Compound  Symmetry  Method  Remark  net spin moment [μB/atom]
Er3AlC  Pm-3m, cubic  r2SCAN meta-GGA  4f moments left out  0.00
Zr4MoZn3  Im-3m, cubic  r2SCAN meta-GGA  -  0.00
NaPd4Cd8  I4/mmm, tetragonal  r2SCAN meta-GGA  -  0.00
Hf2TcIn  P4/mmm, tetragonal  r2SCAN meta-GGA  -  0.00